Computed values

At the r²SCAN level, the (011) facet of Ag₈GaAl₂ (P2₁/m) shows a surface energy σ of 1.0 J m-2. At the r²SCAN level, the (112̄2) facet of ZrMn₂ (P6₃/mmc) shows a surface energy σ of 2.0 J m-2. According to r²SCAN, the (031) facet of potassium tantalate (KTaO₃) (Pnma) (remark: perhaps lowered by a distortion) has a surface energy σ of 0.2 J m-2. According to r²SCAN, the (001) surface of Ba24Sr11CaO36 (Pmm2) has a surface energy σ of 0.5 J m-2. At the r²SCAN level, the (110) surface of La2W3O12 (C2/c) (remark: perhaps lowered by a distortion) shows a surface energy σ of 0.6 J m-2. According to r²SCAN, the (331) facet of V₂WMo (F4̄3m) has a surface energy σ of 3.2 J m-2. According to r²SCAN, the (301) facet of ScPd₄Au₄ (I4/mmm) has a surface energy σ of 1.3 J m-2. According to r²SCAN, the (110) facet of pyrochlore lanthanum hafnate has a surface energy σ of 1.4 J m-2. According to r²SCAN, the (111) facet of lanthanum rhodate (LaRhO₃) (Pnma) (remark: may be polar) has a surface energy σ of 1.7 J m-2. At the r²SCAN+rVV10 level, the (130) facet of Sr₃Pd₂Ga₉ (Immm) shows a surface energy σ of 1.0 J m-2. At the r²SCAN+rVV10 level, the (121) facet of Hf₃Si (P4₂/n) shows a surface energy σ of 2.5 J m-2. At the r²SCAN level, the (116) facet of BaPd₂PbAs (I4/mmm) shows a surface energy σ of 0.7 J m-2.